Calculated properties

According to r²SCAN on r²SCAN+rVV10 geometries, a Cl atom (bonded to 2 Hf of the surface; Cl-surface Hf 2.51 to 2.79 Å) of reacted Si2Cl6 (split into Cl4Si2 (on O) and 2 × Cl (on Hf)) on bare monoclinic-phase HfO<sub>2</sub> (001) substrate (surface concentration Γ = 0.95 nm⁻²) (remark: the surface is metastable, as it has a lower form; other products may be lower) has a Bader effective charge of chlorine in the ground state of -0.70 e, a final-state partial charge on Cl from Bader analysis, including the charge of the core hole of 0.02 e and an increase in the adsorbate's Bader electron population with the core hole (an overestimate of the charge transfer) of 0.19.